| Crystal | Symmetry | System | Theory | Average nearest-neighbor distance [angstrom] | Geometric slab thickness excluding atomic radii [angstrom] | Minimum distance between any two atoms [angstrom] |
|---|---|---|---|---|---|---|
| pyrite-type palladium diselenide | - | (110) surface plane, thickness t = 8.8 Å | DFT (PBE) | 2.451 | 8.649 | 2.368 |
| hexagonal close-packed nickel | - | (10-10) surface plane, thickness t = 4.3 Å | DFT (PBE) | 2.423 | 2.500 | 2.423 |
| MnFeNi2 | I-4m2 | (100) surface, 7.1 Å film | DFT (PBE) | 2.455 | 5.565 | 2.413 |
| orthorhombic Li4C2PN3 | Amm2 | (110) surface plane, thickness t = 8.0 Å | DFT (PBEsol) | 1.590 | 6.646 | 1.218 |